First-principles data

Si: silicon with 2 Cu and 1 H added, in charge state −1, structure 63d22e by PBEsol -> energy relative to the starting structure 0.13 eV